SrRu2Ge2 [Fddd] | PBEsol | ΔEf: -0.5 eV/atom